DFT results

formula & space group & system & theory & computed minimum direct band gap [eV] & density [g/cm³] \\
\hline
Al$_2$Te$_4$O$_{11}$ & P2$_1$, monoclinic & no spin & r²SCANh & 4.07 & 5.08 \\